Calculations on monoclinic Ga2InP2Sb (Cm) with GGA-PBEsol yield a bulk modulus of 66 GPa. With r²SCAN, we obtain for rhombohedral Pd6Ca2Si (R-3m) a bulk modulus of 118 GPa. Calculations on tetragonal Ga2CuHf2 (P4/mbm) with PET-OMAD-S (machine-learned potential) yield a bulk modulus of 120 GPa. Calculations on cubic ScNaCs2H6 (Fm-3m) with PET-MAD-S 1.6 (machine-learned potential) yield a bulk modulus of 20 GPa. Calculations on orthorhombic In2Al2PAsSb2 (Amm2) with r²SCAN yield a bulk modulus of 59 GPa. With GGA-PBEsol, we obtain for LaPdAuIn (R3m) a bulk modulus of 81 GPa. Calculations on trigonal Fe2Te (P-3m1) with rVV10 yield a bulk modulus of 45 GPa. With GGA-PBEsol, we obtain for hexagonal Al3FeTi3Si2 (P-62m) a bulk modulus of 139 GPa. With PET-OMat-S (machine-learned potential), we obtain for monoclinic Cu5Pt2 (C2/c) a bulk modulus of 168 GPa. With MACE-MPA-0 (machine-learned potential), we obtain for orthorhombic Rb3CsOBr2 (Immm) a bulk modulus of 13 GPa. With GGA-PBEsol, we obtain for cubic Ga4PBi3 (P-43m) a bulk modulus of 49 GPa. Calculations on tetragonal NiPd2CoMn4 (I4/mmm) with MACE-MPA-0 (machine-learned potential) yield a bulk modulus of 163 GPa.